| Formula | System | Functional | Remark | Result |
|---|---|---|---|---|
| amorphous 1:3:6 indium-gallium-zinc oxide | O atom (neighbours Zn at 1.90 Å (which has 4 O), Zn at 1.92 Å (4 O), Zn at 1.96 Å (4 O), Zn at 2.34 Å (4 O); 2.35 Å from the defect) at an O vacancy (charge 0; the missing O was bonded to 1 Ga and 3 Zn; nearest metals Zn at 1.5 Å, Ga at 1.6 Å, Zn at 2.0 Å, Zn at 2.7 Å and Zn at 3.5 Å), 1 eV broadening, energy scale calibrated to ZnO's measured peak | r2SCAN with half a core hole | such values missed their lab check; a learned potential made the glass | X-ray absorption onset E_onset at the O K edge (0.25 Mb criterion) 531.35 eV; center of gravity of the O K-edge absorption from 528 to 548 eV 538.71 eV; energy position of peak 1 of 3 in the O K-edge X-ray absorption near-edge structure 533.6 eV; position of the 2nd of 3 oxygen K-edge absorption peaks 536.7 eV; O K-edge XANES peak position (peak 3 of 3) 544.9 eV |
| amorphous 2:1:3 indium-gallium-zinc oxide | O atom (of a hydroxyl; neighbours Ga at 2.04 Å (which has 5 O), Zn at 2.17 Å (6 O), In at 2.36 Å (5 O); H at 0.972 Å; 0.97 Å from the defect) at interstitial H (charge +1; as a hydroxyl; nearest metals Ga at 2.5 Å, In at 2.5 Å, Ga at 2.8 Å, Zn at 2.9 Å and In at 2.9 Å), 1 eV broadening, energy scale calibrated to ZnO's measured peak | r2SCAN with a full core hole | such values missed their lab check; a learned potential made the glass | X-ray absorption onset E_onset at the O K edge (0.25 Mb criterion) 533.45 eV; center of gravity of the O K-edge absorption from 528 to 548 eV 539.25 eV; energy position of peak 1 of 3 in the O K-edge X-ray absorption near-edge structure 534.9 eV; position of the 2nd of 3 oxygen K-edge absorption peaks 537.0 eV; O K-edge XANES peak position (peak 3 of 3) 540.6 eV |
| amorphous 3:2:1 indium-gallium-zinc oxide | O atom (neighbours In at 2.13 Å (which has 5 O), In at 2.16 Å (6 O), In at 2.21 Å (6 O), In at 2.35 Å (5 O)), defect-free, quenched sample 4, 1 eV broadening, energy scale calibrated to ZnO's measured peak | LAK with a full core hole on r2SCAN geometries | such values missed their lab check; a learned potential made the glass | X-ray absorption onset E_onset at the O K edge (0.25 Mb criterion) 531.55 eV; center of gravity of the O K-edge absorption from 528 to 548 eV 538.17 eV; energy position of peak 1 of 4 in the O K-edge X-ray absorption near-edge structure 533.1 eV; position of the 2nd of 4 oxygen K-edge absorption peaks 536.4 eV; O K-edge XANES peak position (peak 3 of 4) 538.5 eV; 4th peak energy in O K-XANES (of 4 peaks) 543.6 eV |
| amorphous InGaO_x (In/Ga = 1/5) | O atom (neighbours Ga at 1.83 Å (which has 4 O), Ga at 1.90 Å (5 O), In at 2.11 Å (6 O)), defect-free, quenched sample 5, 1 eV broadening, energy scale calibrated to ZnO's measured peak | LAK with a full core hole on r2SCAN geometries | such values missed their lab check; a learned potential made the glass | X-ray absorption onset E_onset at the O K edge (0.25 Mb criterion) 532.43 eV; center of gravity of the O K-edge absorption from 528 to 548 eV 539.03 eV; energy position of peak 1 of 4 in the O K-edge X-ray absorption near-edge structure 533.8 eV; position of the 2nd of 4 oxygen K-edge absorption peaks 537.8 eV; O K-edge XANES peak position (peak 3 of 4) 539.3 eV; 4th peak energy in O K-XANES (of 4 peaks) 545.1 eV |
| amorphous InGaO_x (In/Ga = 3/1) | O atom (neighbours Ga at 1.93 Å (which has 4 O), In at 2.20 Å (5 O), In at 2.37 Å (5 O), In at 2.42 Å (6 O); 3.18 Å from the defect) at an O vacancy (charge 0; the missing O was bonded to 2 In and 2 Ga; nearest metals Ga at 1.7 Å, In at 2.3 Å, Ga at 2.4 Å, In at 2.5 Å and Ga at 3.5 Å), 1 eV broadening, energy scale calibrated to ZnO's measured peak | LAK with a full core hole on r2SCAN geometries | such values missed their lab check; a learned potential made the glass; the structure isn't a minimum in HSE06; it may ionize in a larger cell | X-ray absorption onset E_onset at the O K edge (0.25 Mb criterion) 531.80 eV; center of gravity of the O K-edge absorption from 528 to 548 eV 537.91 eV; energy position of peak 1 of 2 in the O K-edge X-ray absorption near-edge structure 533.2 eV; position of the 2nd of 2 oxygen K-edge absorption peaks 539.1 eV |
| amorphous 1:4:1 indium-gallium-zinc oxide | O atom (neighbours Ga at 1.80 Å (which has 4 O), In at 2.07 Å (6 O), Zn at 2.09 Å (5 O)), defect-free, quenched sample 7, 1 eV broadening, energy scale calibrated to ZnO's measured peak | r2SCAN with a full core hole | such values missed their lab check; a learned potential made the glass | X-ray absorption onset E_onset at the O K edge (0.25 Mb criterion) 531.78 eV; center of gravity of the O K-edge absorption from 528 to 548 eV 538.71 eV; energy position of peak 1 of 4 in the O K-edge X-ray absorption near-edge structure 533.4 eV; position of the 2nd of 4 oxygen K-edge absorption peaks 536.1 eV; O K-edge XANES peak position (peak 3 of 4) 539.7 eV; 4th peak energy in O K-XANES (of 4 peaks) 545.1 eV |
| amorphous InGaO_x (In/Ga = 2/1) | O atom (of a hydroxyl; neighbours Ga at 1.96 Å (which has 5 O), Ga at 2.28 Å (5 O), In at 2.28 Å (6 O); H at 0.990 Å; 0.99 Å from the defect) at interstitial H (charge +1; as a hydroxyl; nearest metals Ga at 2.4 Å, In at 2.6 Å, Ga at 2.7 Å, In at 2.7 Å and Ga at 2.8 Å), 1 eV broadening, energy scale calibrated to ZnO's measured peak | r2SCAN with half a core hole | such values missed their lab check; a learned potential made the glass | X-ray absorption onset E_onset at the O K edge (0.25 Mb criterion) 534.33 eV; center of gravity of the O K-edge absorption from 528 to 548 eV 540.10 eV; energy position of peak 1 of 2 in the O K-edge X-ray absorption near-edge structure 535.7 eV; position of the 2nd of 2 oxygen K-edge absorption peaks 539.5 eV |
| amorphous InGaO_x (In/Ga = 1/2) | O atom (neighbours Ga at 1.90 Å (which has 4 O), Ga at 2.02 Å (5 O), In at 2.04 Å (4 O); 3.97 Å from the defect) at an O vacancy (charge +2; the missing O was bonded to 3 Ga; nearest metals Ga at 2.1 Å, Ga at 2.4 Å, Ga at 2.5 Å, In at 3.2 Å and Ga at 3.3 Å), 1 eV broadening, energy scale calibrated to ZnO's measured peak | r2SCAN with half a core hole | such values missed their lab check; a learned potential made the glass | X-ray absorption onset E_onset at the O K edge (0.25 Mb criterion) 531.85 eV; center of gravity of the O K-edge absorption from 528 to 548 eV 538.90 eV; energy position of peak 1 of 5 in the O K-edge X-ray absorption near-edge structure 534.6 eV; position of the 2nd of 5 oxygen K-edge absorption peaks 537.8 eV; O K-edge XANES peak position (peak 3 of 5) 539.4 eV; 4th peak energy in O K-XANES (of 5 peaks) 541.7 eV |
| amorphous GaZnO_x (Ga/Zn = 1/1) | O atom (of those within 4 Å) whose 1s level changes most at an O vacancy (charge 0) | r2SCAN with half a core hole | such values missed their lab check; a learned potential made the glass; some sites include a lasting rearrangement of the glass | O K-edge onset (σ = 0.25 Mb, 1 eV broadening, calibrated to expt. ZnO peak, avg. of 32 sites) 532.16 eV; minimum O K-edge absorption onset over 32 sites (cross-section threshold 0.25 Mb, 1 eV broadening, calibrated to the measured ZnO peak) 531.06 eV; photon energy at which the O K-edge absorption cross-section rises to 0.25 Mb (highest of 32 sites, 1 eV broadening, calibrated on the experimental ZnO peak) 532.85 eV; site-to-site variation in the oxygen K-edge onset (1σ, 32 sites) 0.43 eV; O K-edge XANES onset at 0.25 Mb (mean of the 10 sites with 2 Ga and 1 Zn nearest neighbours, broadened by 1 eV, energy scale aligned to the measured ZnO peak) 532.20 eV; O K-edge XANES onset at 0.25 Mb (mean of the 6 sites with 2 Ga and 2 Zn nearest neighbours, broadened by 1 eV, energy scale aligned to the measured ZnO peak) 532.41 eV |
| amorphous 1:1:2 indium-gallium-zinc oxide | O atom (neighbours Ga at 1.89 Å (which has 4 O), Zn at 1.92 Å (4 O), In at 2.08 Å (5 O)), defect-free, quenched sample 5, 1 eV broadening, energy scale calibrated to ZnO's measured peak | LAK with a full core hole on r2SCAN geometries | such values missed their lab check; a learned potential made the glass | X-ray absorption onset E_onset at the O K edge (0.25 Mb criterion) 531.88 eV; center of gravity of the O K-edge absorption from 528 to 548 eV 538.58 eV; energy position of peak 1 of 2 in the O K-edge X-ray absorption near-edge structure 534.6 eV; position of the 2nd of 2 oxygen K-edge absorption peaks 537.2 eV |
| underdense amorphous InGaZnO4 of density 5.24 g/cm³ | O atom (neighbours Ga at 1.83 Å (which has 4 O), Ga at 1.85 Å (4 O), Zn at 1.94 Å (4 O)), defect-free, quenched sample 6, 1 eV broadening, energy scale calibrated to ZnO's measured peak | r2SCAN with a full core hole | such values missed their lab check; a learned potential made the glass | X-ray absorption onset E_onset at the O K edge (0.25 Mb criterion) 532.84 eV; center of gravity of the O K-edge absorption from 528 to 548 eV 538.70 eV; X-ray energy at which the O K-edge absorption has its only peak 536.6 eV |
| amorphous In-Zn oxide (In:Zn = 1:1) | O atom (neighbours Zn at 2.02 Å (which has 5 O), In at 2.17 Å (5 O), In at 2.18 Å (5 O), Zn at 2.29 Å (4 O); 2.66 Å from the defect) at an O vacancy (charge 0; the missing O was bonded to 2 In and 2 Zn; nearest metals In at 1.7 Å, In at 2.0 Å, Zn at 2.1 Å, Zn at 2.5 Å and In at 3.6 Å), 1 eV broadening, energy scale calibrated to ZnO's measured peak | r2SCAN with half a core hole | such values missed their lab check; a learned potential made the glass | X-ray absorption onset E_onset at the O K edge (0.25 Mb criterion) 530.85 eV; center of gravity of the O K-edge absorption from 528 to 548 eV 538.11 eV; energy position of peak 1 of 3 in the O K-edge X-ray absorption near-edge structure 532.4 eV; position of the 2nd of 3 oxygen K-edge absorption peaks 537.4 eV; O K-edge XANES peak position (peak 3 of 3) 540.6 eV |
| amorphous 1:2:1 indium-gallium-zinc oxide | O atom (neighbours Ga at 1.83 Å (which has 4 O), Ga at 1.85 Å (5 O), Zn at 1.97 Å (4 O), Ga at 2.31 Å (4 O); 3.03 Å from the defect) at an O vacancy (charge 0; the missing O was bonded to 1 In and 2 Ga; nearest metals Ga at 1.5 Å, Ga at 1.6 Å, In at 2.3 Å, Zn at 2.9 Å and Zn at 2.9 Å), 1 eV broadening, energy scale calibrated to ZnO's measured peak | r2SCAN with a full core hole | such values missed their lab check; a learned potential made the glass | X-ray absorption onset E_onset at the O K edge (0.25 Mb criterion) 533.04 eV; center of gravity of the O K-edge absorption from 528 to 548 eV 539.26 eV; energy position of peak 1 of 2 in the O K-edge X-ray absorption near-edge structure 536.4 eV; position of the 2nd of 2 oxygen K-edge absorption peaks 544.0 eV |
| amorphous 2:3:1 indium-gallium-zinc oxide | O atom (neighbours Ga at 1.86 Å (which has 4 O), Zn at 2.15 Å (5 O), In at 2.19 Å (5 O), In at 2.23 Å (6 O); 3.33 Å from the defect) at an O vacancy (charge 0; the missing O was bonded to 2 In and 2 Ga; nearest metals Ga at 1.7 Å, In at 1.9 Å, Ga at 2.6 Å, In at 2.7 Å and Ga at 3.6 Å), 1 eV broadening, energy scale calibrated to ZnO's measured peak | r2SCAN with half a core hole | such values missed their lab check; a learned potential made the glass | X-ray absorption onset E_onset at the O K edge (0.25 Mb criterion) 531.64 eV; center of gravity of the O K-edge absorption from 528 to 548 eV 538.73 eV; energy position of peak 1 of 3 in the O K-edge X-ray absorption near-edge structure 535.5 eV; position of the 2nd of 3 oxygen K-edge absorption peaks 538.7 eV; O K-edge XANES peak position (peak 3 of 3) 545.8 eV |
| amorphous InGaO_x (In/Ga = 1/1) | random O atom, defect-free | r2SCAN with half a core hole | such values missed their lab check; a learned potential made the glass | O K-edge onset (σ = 0.25 Mb, 1 eV broadening, calibrated to expt. ZnO peak, avg. of 64 sites) 532.03 eV; minimum O K-edge absorption onset over 64 sites (cross-section threshold 0.25 Mb, 1 eV broadening, calibrated to the measured ZnO peak) 530.78 eV; photon energy at which the O K-edge absorption cross-section rises to 0.25 Mb (highest of 64 sites, 1 eV broadening, calibrated on the experimental ZnO peak) 533.13 eV; site-to-site variation in the oxygen K-edge onset (1σ, 64 sites) 0.52 eV; O K-edge XANES onset at 0.25 Mb (mean of the 15 sites with 2 In and 1 Ga nearest neighbours, broadened by 1 eV, energy scale aligned to the measured ZnO peak) 531.76 eV; O K-edge XANES onset at 0.25 Mb (mean of the 12 sites with 2 In and 2 Ga nearest neighbours, broadened by 1 eV, energy scale aligned to the measured ZnO peak) 532.27 eV |
| amorphous InZnO_x (In/Zn = 1/5) | O atom (of a hydroxyl; neighbours Zn at 2.06 Å (which has 4 O), Zn at 2.07 Å (4 O), Zn at 2.09 Å (4 O); H at 0.970 Å; 0.97 Å from the defect) at interstitial H (charge +1; as a hydroxyl; nearest metals Zn at 2.4 Å, Zn at 2.5 Å, Zn at 2.5 Å, Zn at 2.6 Å and Zn at 2.7 Å), 1 eV broadening, energy scale calibrated to ZnO's measured peak | LAK with a full core hole on r2SCAN geometries | such values missed their lab check; a learned potential made the glass; includes a lasting rearrangement of the glass | X-ray absorption onset E_onset at the O K edge (0.25 Mb criterion) 533.04 eV; center of gravity of the O K-edge absorption from 528 to 548 eV 539.10 eV; energy position of peak 1 of 2 in the O K-edge X-ray absorption near-edge structure 536.3 eV; position of the 2nd of 2 oxygen K-edge absorption peaks 543.0 eV |
| amorphous 2:1:1 indium-gallium-zinc oxide | O atom (neighbours Ga at 1.85 Å (which has 4 O), Zn at 1.99 Å (4 O), In at 2.07 Å (4 O); 2.1 Å from the defect) at an O vacancy (charge +2; the missing O was bonded to 2 In and 1 Zn; nearest metals In at 2.5 Å, In at 2.5 Å, Zn at 2.6 Å, Ga at 2.7 Å and Ga at 3.4 Å), 1 eV broadening, energy scale calibrated to ZnO's measured peak | r2SCAN with half a core hole | such values missed their lab check; a learned potential made the glass | X-ray absorption onset E_onset at the O K edge (0.25 Mb criterion) 531.74 eV; center of gravity of the O K-edge absorption from 528 to 548 eV 538.81 eV; energy position of peak 1 of 3 in the O K-edge X-ray absorption near-edge structure 534.2 eV; position of the 2nd of 3 oxygen K-edge absorption peaks 542.3 eV; O K-edge XANES peak position (peak 3 of 3) 545.4 eV |
| amorphous 1:1:4 indium-gallium-zinc oxide | O atom (neighbours Zn at 1.97 Å (which has 4 O), Zn at 1.98 Å (5 O), In at 2.10 Å (6 O), In at 2.27 Å (5 O)), defect-free, quenched sample 6, 1 eV broadening, energy scale calibrated to ZnO's measured peak | LAK with a full core hole on r2SCAN geometries | such values missed their lab check; a learned potential made the glass | X-ray absorption onset E_onset at the O K edge (0.25 Mb criterion) 531.48 eV; center of gravity of the O K-edge absorption from 528 to 548 eV 538.55 eV; energy position of peak 1 of 2 in the O K-edge X-ray absorption near-edge structure 532.8 eV; position of the 2nd of 2 oxygen K-edge absorption peaks 537.4 eV |
| amorphous Ga2O3 (a-Ga2O3) | mean spectrum of 8 random O atoms, defect-free, quenched sample 8, 1 eV broadening, energy scale calibrated to ZnO's measured peak | r2SCAN with a full core hole | such values missed their lab check; a learned potential made the glass | X-ray absorption onset E_onset at the O K edge (0.25 Mb criterion) 532.79 eV; center of gravity of the O K-edge absorption from 528 to 548 eV 538.97 eV; energy position of peak 1 of 2 in the O K-edge X-ray absorption near-edge structure 534.9 eV; position of the 2nd of 2 oxygen K-edge absorption peaks 540.0 eV |
| amorphous 4:2:3 indium-gallium-zinc oxide | O atom (neighbours Zn at 1.91 Å (which has 4 O), Zn at 1.94 Å (4 O), In at 2.01 Å (5 O); 3.25 Å from the defect) at an O vacancy (charge +2; the missing O was bonded to 1 In, 1 Ga and 1 Zn; nearest metals Zn at 2.2 Å, In at 2.2 Å, Ga at 2.3 Å, Zn at 3.3 Å and In at 3.4 Å), 1 eV broadening, energy scale calibrated to ZnO's measured peak | r2SCAN with a full core hole | such values missed their lab check; a learned potential made the glass | X-ray absorption onset E_onset at the O K edge (0.25 Mb criterion) 531.02 eV; center of gravity of the O K-edge absorption from 528 to 548 eV 538.34 eV; energy position of peak 1 of 3 in the O K-edge X-ray absorption near-edge structure 534.2 eV; position of the 2nd of 3 oxygen K-edge absorption peaks 537.1 eV; O K-edge XANES peak position (peak 3 of 3) 539.7 eV |
| amorphous GaZnO_x (Ga/Zn = 2/1) | O atom (of a hydroxyl; neighbours Ga at 1.88 Å (which has 4 O), Zn at 2.02 Å (4 O); H at 0.980 Å; 0.98 Å from the defect) at interstitial H (charge +1; as a hydroxyl; nearest metals Ga at 2.4 Å, Zn at 2.4 Å, Ga at 2.6 Å, Ga at 3.1 Å and Ga at 3.3 Å), 1 eV broadening, energy scale calibrated to ZnO's measured peak | r2SCAN with half a core hole | such values missed their lab check; a learned potential made the glass | X-ray absorption onset E_onset at the O K edge (0.25 Mb criterion) 533.87 eV; center of gravity of the O K-edge absorption from 528 to 548 eV 540.42 eV; energy position of peak 1 of 2 in the O K-edge X-ray absorption near-edge structure 535.7 eV; position of the 2nd of 2 oxygen K-edge absorption peaks 540.2 eV |
| amorphous InZnO_x (In/Zn = 2/1) | O atom (neighbours Zn at 2.00 Å (which has 4 O), Zn at 2.01 Å (4 O), In at 2.15 Å (6 O), Zn at 2.20 Å (5 O)), defect-free, quenched sample 2, 1 eV broadening, energy scale calibrated to ZnO's measured peak | r2SCAN with a full core hole | such values missed their lab check; a learned potential made the glass | X-ray absorption onset E_onset at the O K edge (0.25 Mb criterion) 531.74 eV; center of gravity of the O K-edge absorption from 528 to 548 eV 538.26 eV; energy position of peak 1 of 4 in the O K-edge X-ray absorption near-edge structure 533.8 eV; position of the 2nd of 4 oxygen K-edge absorption peaks 537.8 eV; O K-edge XANES peak position (peak 3 of 4) 541.2 eV; 4th peak energy in O K-XANES (of 4 peaks) 546.3 eV |
| amorphous In-Zn oxide (In:Zn = 1:3) | O atom (neighbours In at 2.03 Å (which has 6 O), In at 2.07 Å (5 O), In at 2.10 Å (6 O)), defect-free, quenched sample 7, 1 eV broadening, energy scale calibrated to ZnO's measured peak | r2SCAN with half a core hole | such values missed their lab check; a learned potential made the glass | X-ray absorption onset E_onset at the O K edge (0.25 Mb criterion) 531.17 eV; center of gravity of the O K-edge absorption from 528 to 548 eV 538.63 eV; energy position of peak 1 of 3 in the O K-edge X-ray absorption near-edge structure 533.7 eV; position of the 2nd of 3 oxygen K-edge absorption peaks 539.4 eV; O K-edge XANES peak position (peak 3 of 3) 546.8 eV |
| amorphous GaZnO_x (Ga/Zn = 5/1) | O atom (neighbours Ga at 1.89 Å (which has 4 O), Ga at 1.90 Å (4 O), Ga at 2.02 Å (5 O), Ga at 2.05 Å (5 O); 3.69 Å from the defect) at an O vacancy (charge +2; the missing O was bonded to 3 Ga; nearest metals Ga at 1.8 Å, Ga at 1.9 Å, Ga at 2.6 Å, Ga at 3.2 Å and Ga at 3.3 Å), 1 eV broadening, energy scale calibrated to ZnO's measured peak | r2SCAN with half a core hole | such values missed their lab check; a learned potential made the glass; includes a lasting rearrangement of the glass | X-ray absorption onset E_onset at the O K edge (0.25 Mb criterion) 533.62 eV; center of gravity of the O K-edge absorption from 528 to 548 eV 539.39 eV; X-ray energy at which the O K-edge absorption has its only peak 536.4 eV |